Calculated properties

We ran ωB97M-V//ωB97X-D3(BJ) on gaseous Mo(C2H5)F4 and found that its ground-state spin multiplicity is 2.
When gaseous MoCl4(OEt)⁺ (cation of: tetrachloro(ethoxo)molybdenum) is calculated with ωB97M-V//ωB97X-D3(BJ) (remark: the ion is at best metastable), the ground-state spin multiplicity is 1.
We ran ωB97M-V//ωB97X-D3(BJ) on gaseous MnH(CO)2 (name: dicarbonylhydridomanganese) (remark: a ground state's spin is unsure) and found that its ground-state spin multiplicity is 5.
When gaseous MoCl4(OMe)⁺ (cation of: tetrachloro(methoxo)molybdenum) is calculated with ωB97M-V//ωB97X-D3(BJ), the ground-state spin multiplicity is 1.
We ran ωB97M-V//ωB97X-D3(BJ) on gaseous Ir(iPr-amd)⁻ (rearranged, anion of: (N,N'-diisopropylacetamidinato)iridium) (remark: a ground state's spin is unsure) and found that its ground-state spin multiplicity is 2.
We ran ωB97M-V//ωB97X-D3(BJ) on gaseous OsF4⁻ (anion of: osmium tetrafluoride) and found that its ground-state spin multiplicity is 4.
When gaseous NiO2⁺ (cation of: nickel dioxide) is calculated with ωB97M-V//ωB97X-D3(BJ) (remark: spin-contaminated), the ground-state spin multiplicity is 2.
We ran ωB97M-V//ωB97X-D3(BJ) on gaseous ZrBr3⁺ (cation of: zirconium tribromide) and found that its ground-state spin multiplicity is 1.
We ran ωB97M-V//ωB97X-D3(BJ) on gaseous BI2⁻ (anion of: boron diiodide) and found that its ground-state spin multiplicity is 1.
We ran ωB97M-V//ωB97X-D3(BJ) on gaseous Mo(cod)(CO)4⁻ (anion of: tetracarbonyl(1,5-cyclooctadiene)molybdenum) and found that its ground-state spin multiplicity is 2.
When gaseous MoCl2(NH2)3 is calculated with ωB97M-V//PBE0-D3(BJ), the ground-state spin multiplicity is 2.
We ran ωB97M-V//PBE0-D3(BJ) on gaseous ZrMe (remark: a ground state's spin is unsure) and found that its ground-state spin multiplicity is 2.
When gaseous HfCl2(NH2)⁻ (anion of: amidodichlorohafnium) is calculated with ωB97M-V//ωB97X-D3(BJ), the ground-state spin multiplicity is 1.
We ran ωB97M-V//ωB97X-D3(BJ) on gaseous PtS⁻ (anion of: platinum monosulfide) and found that its ground-state spin multiplicity is 2.
We ran ωB97M-V//ωB97X-D3(BJ) on gaseous Ru(EtCp)(CO)⁺ (cation of: carbonyl(ethylcyclopentadienyl)ruthenium) and found that its ground-state spin multiplicity is 1.
We ran ωB97M-V//ωB97X-D3(BJ) on gaseous IrFCl2⁺ (cation of: dichlorofluoroiridium) (remark: a ground state's spin is unsure) and found that its ground-state spin multiplicity is 2.
We ran ωB97M-V//PBE0-D3(BJ) on gaseous RuCp2 and found that its ground-state spin multiplicity is 1.
When gaseous ZrOF⁻ (anion of: fluorooxozirconium) is calculated with ωB97M-V//ωB97X-D3(BJ), the ground-state spin multiplicity is 1.
When gaseous RhCl⁻ (anion of: rhodium monochloride) is calculated with ωB97M-V//ωB97X-D3(BJ) (remark: spin-contaminated), the ground-state spin multiplicity is 2.
We ran ωB97M-V//ωB97X-D3(BJ) on gaseous YH2⁺ (cation of: yttrium dihydride) and found that its ground-state spin multiplicity is 1.
When gaseous Co(Me-amd)2 (Me-amd: N,N'-dimethylacetamidinate) is calculated with ωB97M-V//PBE0-D3(BJ) (remark: a ground state's spin is unsure), the ground-state spin multiplicity is 4.
When gaseous RhCl2 is calculated with ωB97M-V//PBE0-D3(BJ), the ground-state spin multiplicity is 4.
When gaseous Mo(CH3)Cl4 is calculated with ωB97M-V//ωB97X-D3(BJ), the ground-state spin multiplicity is 2.
We ran ωB97M-V//PBE0-D3(BJ) on gaseous Ru(tfac)3 (tfac: trifluoroacetylacetonato) and found that its ground-state spin multiplicity is 2.
When gaseous RhCp(CO)(PMe3) is calculated with ωB97M-V//PBE0-D3(BJ), the ground-state spin multiplicity is 1.
We ran ωB97M-V//ωB97X-D3(BJ) on gaseous Ru(cyclo[CH2CHCHCHCHCH])(cymene) (cymene: p-cymene) and found that its ground-state spin multiplicity is 2.
We ran ωB97M-V//ωB97X-D3(BJ) on gaseous Mo(N(CH3)2)3(OSiH3) and found that its ground-state spin multiplicity is 1.
We ran ωB97M-V//ωB97X-D3(BJ) on gaseous ICN (name: cyanogen iodide) and found that its ground-state spin multiplicity is 1.
When gaseous LaH (name: lanthanum monohydride) is calculated with ωB97M-V//ωB97X-D3(BJ) (remark: spin-contaminated), the ground-state spin multiplicity is 1.
We ran ωB97M-V//ωB97X-D3(BJ) on gaseous MoO(OH)2 (name: dihydroxooxomolybdenum) (remark: a ground state's spin is unsure) and found that its ground-state spin multiplicity is 3.
We ran ωB97M-V//ωB97X-D3(BJ) on gaseous MoOCl3 and found that its ground-state spin multiplicity is 2.
When gaseous YF2⁻ (anion of: yttrium difluoride) is calculated with ωB97M-V//ωB97X-D3(BJ), the ground-state spin multiplicity is 1.